Compound  System  Method  Remark  Result
amorphous In-Ga-Zn oxide (In:Ga:Zn = 1:2:1)  O atom (bonded to 2 Ga and 2 Zn; 4.00 Å from the defect) at an O vacancy (charge +2; the missing O was bonded to 1 In, 1 Ga and 1 Zn; nearest metals Zn at 2.5 Å, In at 2.8 Å, Ga at 2.9 Å, Ga at 3.2 Å and Zn at 3.3 Å)  HSE06 on r²SCAN geometries  such values missed their lab check; a learned potential made the glass  C_Q(¹⁷O) -2.13 MHz
amorphous ternary oxide containing indium and gallium in a mole ratio of 1 to 2  O atom (bonded to 2 In and 1 Ga; 3.92 Å from the defect) at an O vacancy (charge +2; the missing O was bonded to 2 In and 1 Ga; nearest metals In at 1.6 Å, Ga at 2.6 Å, In at 2.6 Å, Ga at 3.1 Å and Ga at 3.6 Å)  DFT (r2SCAN)  such values missed their lab check; a learned potential made the glass; includes a lasting rearrangement of the glass  C_Q(¹⁷O) 4.10 MHz; ηQ 0.30
amorphous In-Ga-Zn-O (In:Ga:Zn = 1:4:1)  O atom (bonded to 1 In, 1 Ga and 1 Zn at 1.81 to 2.12 Å), defect-free, quenched sample 6  r²SCAN with semicore states  such values missed their lab check; a learned potential made the glass  C_Q(¹⁷O) 5.39 MHz
amorphous Ga-Zn oxide (Ga:Zn = 5:1)  O atom (bonded to 2 Ga and 1 Zn; 2.79 Å from the defect) at interstitial H (charge -1; as H on metal; nearest metals Ga at 1.6 Å, Ga at 2.7 Å, Ga at 3.2 Å, Ga at 3.2 Å and Zn at 3.4 Å)  DFT (r2SCAN)  such values missed their lab check; a learned potential made the glass; usually not the lowest form at this charge; includes a lasting rearrangement of the glass  C_Q(¹⁷O) 4.19 MHz; ηQ 0.60
amorphous ternary oxide containing indium and gallium in a mole ratio of 2 to 1  O atom (bonded to 1 In and 2 Ga; 2.37 Å from the defect) at an O vacancy (charge +2; the missing O was bonded to 1 In and 2 Ga; nearest metals Ga at 2.1 Å, Ga at 2.2 Å, In at 2.3 Å, Ga at 3.2 Å and In at 3.5 Å)  HSE06 on r²SCAN geometries  such values missed their lab check; a learned potential made the glass  C_Q(¹⁷O) 6.29 MHz
amorphous Ga-Zn oxide (Ga:Zn = 1:2)  O atom (bonded to 3 Ga; 3.29 Å from the defect) at interstitial H (charge +1; as a hydroxyl; nearest metals Zn at 2.4 Å, Zn at 2.4 Å, Zn at 2.4 Å, Ga at 2.6 Å and Zn at 2.8 Å)  DFT (r2SCAN)  such values missed their lab check; a learned potential made the glass; includes a lasting rearrangement of the glass  C_Q(¹⁷O) 6.07 MHz; ηQ 0.43
amorphous ternary oxide containing indium and zinc in a mole ratio of 1 to 3  O atom (bonded to 1 In and 3 Zn; 3.80 Å from the defect) at an O vacancy (charge 0; the missing O was bonded to 2 In and 1 Zn; nearest metals Zn at 1.2 Å, In at 1.9 Å, In at 2.1 Å, Zn at 3.2 Å and Zn at 3.4 Å)  DFT (r2SCAN)  such values missed their lab check; a learned potential made the glass; the sign means little, as η is near 1  C_Q(¹⁷O) -1.45 MHz; ηQ 0.93
amorphous ternary oxide containing gallium and zinc in a mole ratio of 1 to 1  O atom (bonded to 2 Ga and 1 Zn; 2.62 Å from the defect) at interstitial H (charge -1; as a hydroxyl; nearest metals Zn at 2.5 Å, Zn at 2.6 Å, Zn at 3.0 Å, Ga at 3.0 Å and Zn at 3.2 Å)  HSE06 on r²SCAN geometries  such values missed their lab check; a learned potential made the glass; metals trap two of the electrons  C_Q(¹⁷O) 5.46 MHz